Simulation summary

At the r2SCAN on HSE06 geometries level, Pd_Al in w-AlN (charge -2, spin 1/2, about Cs symmetry, nucleus: N with 4 Al at 1.89 to 1.91 Å, 3.15 Å from the atom with the most spin) shows a C_Q(¹⁴N) of -0.09 MHz and a Voronoi atomic spin population ρ of 0.028 electrons.